{"formula": "nitrogen substituting for oxygen in amorphous indium zinc oxide with In:Zn = 2:1", "case": "6-site average, defect anion coordination 3 In + 1 Zn, E_F = E_C, chemical potentials from ½N2 and ½O2", "xc": "HSE06", "remark": "a learned potential made the glass; not checked against measurements, and a related check on crystals missed", "formation energy (charge -1) [eV]": 4.28}
{"formula": "vapor-phase TiCl2(OH) splitting into neutral TiCl2 and OH fragments", "xc": "CCSD(T)//ωB97X-D3(BJ)", "remark": "not checked against measurements", "bond dissociation energy at 0 K [eV]": 5.11}